DFT results

compound & symmetry & case & functional & density of states within about 0.4 eV of the Fermi level [states/eV per atom] \\
\hline
W$_4$Ta$_2$CN$_5$ & Cm, No. 8 & O$_\text{N}$ (site 2 of 5), doped with 10% oxygen & r2SCAN meta-GGA & 0.378 \\
ReWBa$_2$O$_6$ & Fm$\bar{3}$m, No. 225 & neutral V$_\text{Ba}$, 30 atoms/cell & GGA-PBEsol & 0.379 \\